With PBEsol ΔSCF on r2SCAN+rVV10 geometries, we obtain for a surface O atom (bonded to Hf, and to Hf of the adsorbate; accepting an H bond from O; level with the adsorbate-free surface's top heavy atom) beside the adsorbed product of the step O-Hf(NMe2)3* + H2O → O-Hf(NMe2)2(OH)* + HNMe2 (earlier: Hf(NMe2)4 binds at O-H and loses NMe2 as HNMe2) on hydroxylated m-HfO2(-111) slab with 2.3 singly coordinated and 2.3 bridge-bonded OH groups per nm² of surface (coverage = 0.76/nm2) (remark: its lab check passed, but had no case like this; the product may have lower forms) a core-level O 1s binding energy (from the vacuum level of the adsorbate-free surface, calibrated to one measured line) of 535.09 eV and a core-level O 1s binding-energy shift (relative to the substrate's own line) of -0.25 eV. With r²SCAN, we obtain for wurtzite AlN with Hf on 6.25% of the cation sites and compensating vacancies on 2.08% of the cation sites ((0001) film at +1% biaxial strain, one quasi-random Al44Hf3N48 cell) (remark: not checked against measurements) a longitudinal sound speed along c at open circuit of 9.41 km/s. Calculations on the fourth transition state in the aqueous cleavage of the Si-N bond of Si(NH2)3-NHSiH3 (a cluster model of silicon nitride) by water (helped by H2PO4⁻) (3 further explicit waters, etchant at 1 mol/L, associative path; at this point: Si-N breaks) with B3LYP-D4/C-PCM yield a Si-N distance (bond to the leaving group) of 2.898 Å and a magnitude of the imaginary frequency of 54 cm-1. Calculations on Si3Ge (space group P-4m2) in which As replaces 6.25% of the Ge atoms (7.5×10²⁰ cm⁻³) (ordered alloy, periodic neutral dopants on -42m-symmetry sites, pristine r2SCAN cell) with r²SCAN (remark: not checked against measurements) yield a mean nearest-neighbor distance of As of 2.430 Å, a displacement of As from the lattice site of 0.00 Å and a mean nearest-neighbor distance of the replaced atom in the undoped host of 2.396 Å. Calculations on gaseous Os3(CO)12 in the saturated vapor over solid Os3(CO)12 (molecular crystal, space group P21/c, 4 formula units per primitive cell) with r2SCAN-D4//rev-vdW-DF2 (remark: the same calculation in rev-vdW-DF2 missed its lab check on differences between like compounds; melting and decomposition are ignored; this method overstates metal-organics' vapor pressures, on average over tenfold) yield a mole fraction (at the temperature where the vapor pressure is 1 Torr) of 1. With DD-PBE0 on r2SCAN+rVV10 geometries, we obtain for the anatase polymorph of TiO2 with 2 Sc and 1 W incorporated substitutionally at Ti sites for every 8 formula units (space group Cm, lowest-energy configuration sampled, fully relaxed at zero pressure) (remark: not checked against measurements) a theoretical band gap of 3.69 eV. With B2GP-PLYP-D3(BJ)//ωB97X-D3(BJ), we obtain for the gas-phase ion-pair formation e⁻ + ZrCl4(NCMe) → ZrCl4⁻ + MeCN⁺ + e⁻ (NCMe: acetonitrile) (remark: not checked against measurements) a thermochemical threshold energy at 0 K of 11.31 eV. Calculations on interstitial H near the interface of amorphous Hf0.5Zr0.5O2 on amorphous SiO2 (1.3 Å into the amorphous SiO2 from interface 1, bonded to 1 O at charge +1, bonded to 1 Si at charge -1) with TASK (remark: one site in one model; the H stays a proton, with its electrons on the stack's own atoms; its depth differs with its charge; the same calculation in HSE06 missed its lab check) yield an effective correlation energy U (charge 0) of -3.48 eV.